Crystal & Space group & Case & Functional & Remark & Result \\
\hline
monoclinic HfO2 & P21/c & C on O's site next to a vacancy of O, on the O site with 3 Hf neighbours at a mean 2.08 Å and the O site with 3 Hf neighbours at a mean 2.08 Å, net spin 1 μB at charge +3 and 0 μB at charge +2, in a metastable form at charge +2 & DFT-r2SCAN & it has rearranged away from the named sites; one charge is never the lowest (negative U); the host also self-traps holes; such values missed their lab check & PL band width W(0 K) for hole capture by the +2 state 0.51 eV \\
monoclinic gallium sesquioxide & - & vacancy–F defect pair (V_Ga–F_O), Ga site: 4-fold O coordination, mean distance 1.84 Å, O site: 3-fold Ga coordination, mean distance 1.91 Å, net moment 1 μB (q = -1) and 0 μB (q = -2), metastable geometry for q = -1 & HISS & such values missed their lab check & emission FWHM at 0 K for electron capture in charge state -1 0.62 eV \\
hexagonal gallium mononitride & - & Li–B defect pair (Li_Ga–B_Ga), total spin moment of 1 μB in the -1 charge state and 0 μB in the -2 charge state & DD-r2SCAN & such values missed their lab check & emission FWHM at 0 K for electron capture in charge state -1 0.50 eV; PL band width W(0 K) for hole capture by the -2 state 0.41 eV \\
diamond cubic Si & Fd-3m & Tc on Si's site, net spin 2 μB at charge +1 and 1 μB at charge 0 & DD-r2SCAN & such values missed their lab check & emission FWHM at 0 K for electron capture in charge state +1 0.13 eV \\